DFT results

Compound, Case, Functional, Remark, Anharmonic frequency (Morse estimate) [1/cm]
"hydroxylated α-cristobalite SiO2(101) (single silanols, 4.9 OH/nm²)", "band of the O-H stretch of weakly hydrogen-bonded OH bonded to Si (the higher in wavenumber of 2 such; 2 modes per cell) at the reacting site before the step O-H* + SiMe3(OMe) → O-SiMe2(OMe)* + CH4, 1.6 nm² cell", r2SCAN+rVV10, such values missed their lab check in r2SCAN+rVV10; rough for a hydrogen-bonded group, 3582